Calculated properties

At the r2SCAN+rVV10 level, the reaction CoCp(CO)2 → Co(C5H5)(CO)* + CO* (dissociative adsorption) on adsorbate-free Cu(111) (in-plane supercell area 0.88 nm²) (remark: a structure isn't fully relaxed) shows a TS bond length of the Co–C bond that is cleaved of 2.42 Å and a lower-bound estimate of the transition structure's imaginary frequency of 211 cm^-1.